clean copper (111) versus OH-terminated amorphous SiO2 (4.1 OH/nm²), initial uptake of trichloro(cyclopentadienyl)hafnium after the inhibitor aniline (100 Pa; a layer with a one-molecule gap in each cell wherever it stays), at 10 Pa precursor
functional: transition-state theory on r²SCAN+rVV10 (no better than guessing on published processes)
remark: this method missed its lab check on sticking probabilities; first steps on ideal surfaces, not a film's selectivity; one patch of a glass that a learned potential made; the slab has a lower form; this approach missed its lab check on selectivity; uptake on Cu(111) may be too low; uptake on SiO2 may be too low
decadic logarithm of the uptake rate ratio r(Cu(111))/r(SiO2) at 150 °C: -23.0
decadic logarithm of the uptake rate ratio r(Cu(111))/r(SiO2) at 250 °C: -18.4